DFT results

We ran r2SCAN with half a core hole on an O atom (of a hydroxyl; neighbours Zn at 2.04 Å (which has 5 O), Zn at 2.05 Å (4 O), In at 2.14 Å (5 O); H at 0.991 Å; 0.99 Å from the defect) at interstitial H (charge +1; as a hydroxyl; nearest metals In at 2.5 Å, Zn at 2.5 Å, Zn at 2.5 Å, Zn at 2.7 Å and In at 2.8 Å) in amorphous phase of In-Ga-Zn-O with 1:1:4 cation stoichiometry (remark: such values missed their lab check; a learned potential made the glass; includes a lasting rearrangement of the glass) and found that its shift in the O K-edge absorption threshold with respect to the same atom without the defect is 2.01 eV and its shift of the intensity-weighted mean energy of the O K-edge absorption vs. the same atom with the defect absent is 1.38 eV.

We ran PBEsol ΔSCF on r2SCAN+rVV10 geometries on an N atom (in C12H31AlN3; bonded to H, 2 C and Al; donating an H bond to O) of reacted Al(NEt2)3 (turned into C12H31AlN3 (with H from the slab, on O)) on α-cristobalite SiO2(101) with 4.9 single silanols per nm² (coverage 0.61 per nm²) (remark: not checked against measurements; other products may be lower) and found that its core-level N 1s binding-energy shift (relative to N bonded to 2 C and Al in gaseous Al(NEt2)3) is 2.79 eV.